Calculations on a C vacancy close to the SiO$_2$/4H-SiC interface, SiO$_2$ covering both polar faces of the 4H-SiC (0.6 Å inside 4H-SiC from interface 2, where its C face (000$\bar{1}$) meets SiO$_2$, site bonded to 4 Si) with HSE06 (remark: one site in one model; this method missed its lab check) yield a vertical 0 → -1 trap level referenced to the VBM of 4H-SiC of 3.59 eV, an E$_{rel}$ (q: 0 → -1, after the vertical transition) of 0.64 eV, a vertical -1 → 0 trap level referenced to the VBM of 4H-SiC of 2.16 eV, an E$_{rel}$ (q: -1 → 0, after the vertical transition) of 0.79 eV and an offset ΔQ of the potential energy minima in the configuration coordinate diagram, 0/-1 of 2.7 amu^½ Å.